DFT results

formula	space group	case	theory	result
RbC3O3	C2/m	neutral He interstitial, 28-atom cell	DFT-PBEsol	calculated maximum bandgap in the neighbourhood of the Fermi energy 2.493 eV; calculated energy separation between the highest filled and lowest empty states 0.929 eV
Cd2Zn3Te5	Cm, no. 8	Cu at the Cd position (site 2 of 2), site fraction 1/6	DFT-r2SCAN	substitutional energy 1.36 eV
Sc5CuSe6S2	R3m, no. 160	-	DFT-HSE06	calculated band gap 2.00 eV
TiAl2	I41/amd	Mg substituting for Al (next to 8 Al and 4 Ti), 1 in 16	PET-OMAD-S (machine-learned potential)	substitutional energy 0.90 eV